With rev-vdW-DF2, we obtain for ZrTe2 (R-3m) a density of states within about 0.2 eV of the Fermi energy of 0.332 states/eV per atom.

Calculations on ScAuPd (P4/mmm) with r2SCAN yield a crystal density of 10.94 g/cm³, a mean nearest-neighbour distance of 2.846 Å, a unit-cell parameter a of 3.471 Å, a c of 8.779 Å and a mean bond length between the Pd site and its 10 nearest neighbours of 2.868 Å.